DFT results

[r2SCAN meta-GGA] Ni at the Σ3 (111)[1-10] symmetric tilt grain boundary in bcc Mo, 1.45 solute atoms per nm² (remark: this method missed its lab check): solute segregation energy from its most stable site in bulk Mo to the most favourable segregation site (negative for exothermic segregation) = -1.59 eV